{"formula": "Ca6Mg2CN", "sg": "P4/mmm", "case": "at 1 GPa", "xc": "r2SCAN", "lattice constant a [Å]": 5.052, "lattice constant c [Å]": 10.06, "density [g/cm³]": 2.038, "mean distance to the nearest neighbour [Å]": 2.709, "shortest distance from Mg to its first shell of neighbours [Å]": 3.554, "longest distance from Mg to its first shell of neighbours [Å]": 3.575}
{"formula": "PbPdBN", "sg": "P4/nmm", "xc": "PBEsol", "volume [Å³/atom]": 14.5}
{"formula": "Fe3Pt12Al", "sg": "P4/mmm", "case": "+2.25% biaxial strain in the (001) plane", "xc": "EAM (force field)", "volume [Å³/atom]": 14.3}
{"formula": "CaNi2As2", "sg": "P4/nmm", "case": "-1.5% biaxial strain parallel to (001)", "xc": "TM", "remark": "doubtful: the k-mesh, or the interpolation on it, may be too coarse", "density of states within about 0.2 eV of the Fermi level [states/eV per atom]": 0.600}
{"formula": "In2Ga2PAs3", "sg": "Cmm2", "xc": "HSE06", "lattice constant a [Å]": 8.225, "lattice constant b [Å]": 8.249, "lattice constant c [Å]": 5.870, "density [g/cm³]": 5.210, "mean distance to the nearest neighbour [Å]": 2.476}
{"formula": "LiY2RuO6", "sg": "P21/c", "case": "on the lattice of LiLa2RuO6", "xc": "HSE06", "magnetic moment [μB/atom]": 0.30}
{"formula": "W2Ta2C3", "sg": "C2/m", "xc": "MACE-MPA-0 (machine-learned potential)", "formation energy [eV/atom]": -0.36}
{"formula": "Co5Ir", "sg": "P4/mmm", "xc": "PBEsol", "density [g/cm³]": 12.16, "mean distance to the nearest neighbour [Å]": 2.456, "lattice constant a [Å]": 2.547, "lattice constant c [Å]": 10.25, "mean distance from the Co site to its first shell of neighbours [Å]": 2.511}
{"formula": "BaSm2Se3", "sg": "P-3m1", "xc": "PET-OMat-S (machine-learned potential)", "elastic constant C44 [GPa]": 46.91, "Poisson's ratio (Hill average)": 0.294, "longitudinal speed of sound in a polycrystal [km/s]": 3.811, "transverse speed of sound in a polycrystal [km/s]": 2.059, "elastic Debye temperature [K]": 223.3}
{"formula": "CoNi2Hg", "sg": "P4/mmm", "xc": "PET-OMat-S (machine-learned potential)", "formation energy [eV/atom]": 0.22}
{"formula": "Cd3Pb2Se5", "sg": "Imm2", "xc": "r2SCAN", "formation energy [eV/atom]": -0.61}
{"formula": "Sr2LuFeO6", "sg": "Fm-3m", "case": "-1% biaxial strain in the (001) plane", "xc": "r2SCAN", "remark": "not the ground state", "density [g/cm³]": 6.667, "mean distance to the nearest neighbour [Å]": 2.059, "shortest distance from Lu to its first shell of neighbours [Å]": 2.118, "longest distance from Lu to its first shell of neighbours [Å]": 2.145, "strain normal to the (001) plane [%]": 0.569}
{"formula": "Cu4I3Cl", "sg": "P-43m", "case": "-1.5% biaxial strain in the (001) plane, other dimensions held", "xc": "GLLB-SC", "electron effective mass [m_e]": 0.21}
{"formula": "MnRu5Al4", "sg": "P4/mmm", "xc": "LDA", "density of states within about 0.2 eV of the Fermi level [states/eV per atom]": 0.768, "spin polarisation near the Fermi level [%]": 23.01, "largest spin moment on one atom [μB]": 2.346}
{"formula": "ordered Al0.5Ga1.5O3", "sg": "R3", "case": "+1% biaxial strain parallel to (0001)", "xc": "CHGNet 0.3.0 (machine-learned potential)", "volume [Å³/atom]": 9.8}
{"formula": "Ba2Ir3Pt", "sg": "C2/m", "xc": "PET-OMat-S (machine-learned potential)", "formation energy [eV/atom]": -0.19}
{"formula": "Zr8In4GaSn3", "sg": "I4/mmm", "xc": "PBEsol", "volume [Å³/atom]": 21.0}
{"formula": "SnSe", "sg": "P4/nmm", "experiment": "SnSe (orthorhombic, Pnma): density 6.18 g/cm³", "xc": "r2SCAN+rVV10", "density [g/cm³]": 5.888, "mean distance to the nearest neighbour [Å]": 2.852, "lattice constant a [Å]": 5.091, "lattice constant c [Å]": 4.302, "mean distance from the Se site to its 4 nearest neighbours [Å]": 2.852}
{"formula": "NaSrZrBiO6", "sg": "F-43m", "xc": "DD-PBE0", "theoretical smallest direct gap [eV]": 3.593}
{"formula": "C10H8BrN3O2", "sg": "P21/m", "case": "+2% biaxial strain in the (001) plane", "xc": "r2SCAN", "theoretical band gap [eV]": 2.61}
{"formula": "HfScAl", "sg": "P63/mmc", "xc": "LDA", "volume [Å³/atom]": 19.2}
{"formula": "ScGaBr6", "sg": "Fm-3m", "xc": "LDA", "theoretical band gap [eV]": 0.18}
{"formula": "SrNiSn3", "sg": "I4mm", "xc": "HSEsol", "density of states within about 0.2 eV of the Fermi level [states/eV per atom]": 0.270}
{"formula": "Ca2CoCuN2", "sg": "Pmmm", "xc": "r2SCAN", "volume [Å³/atom]": 15.1}